DFT results

formula & space group & method & mean atomic volume [A^3/atom] \\
\hline
InSc$_2$YN$_4$ & P2/m & GGA-PBE & 12.7 \\
NbZrHfN$_3$ & P3m1 & GGA-PBE & 11.5 \\